First-principles data

[r²SCAN] GaNi8Co4Fe3 (I4/mmm, tetragonal), (1 1 1) surface: work function Φ = 4.92 eV
[r²SCAN] MoNb4Ti2Hf (C2/m, monoclinic), (5 1 2) surface: work function Φ = 4.43 eV
[r²SCAN] Co2MnSn (Fm-3m), (210) surface: work function Φ = 4.22 eV
[r²SCAN] Rh2Si (Fm-3m, cubic), (1 1 0) surface: work function Φ = 4.82 eV
[r²SCAN] Ag, (3 3 1) surface: work function Φ = 4.14 eV; vs experimental value: Ag (Fm-3m): work function 4.5 eV (value at 0 K)
[r²SCAN] Sc2CS (R-3m, rhombohedral), (10-14) surface: work function Φ = 4.03 eV
[r²SCAN] ordered Ba0.5Ca0.5Ga2 (P6/mmm, hexagonal), (10-12) surface: work function Φ = 3.09 eV
[r2SCAN+rVV10] Bi2Sb2Te (R-3m, rhombohedral), (10-11) surface: work function Φ = 4.07 eV